{"compound": "In2SeS", "space_group": "P-3m1", "method": "PBE+D3(BJ)", "electron effective mass m* [mₑ]": 0.10}
{"compound": "(010) LiBeBO3 surface", "space_group": "P-1, No. 2", "system": "11.9 Å film", "method": "PBE", "electron affinity [eV]": 1.05}